{"compound": "one O atom on free-standing graphene with a six-atom hole (one ring) whose 6 rim atoms are replaced by O", "method": "r2SCAN+rVV10", "remark": "the top is that of leaving the landing site, not of the opening itself; assumes that the spin changes freely; changing places with one of the sheet's atoms may be far easier", "ZPVE correction to the penetration barrier from the adsorption site [eV]": -0.09}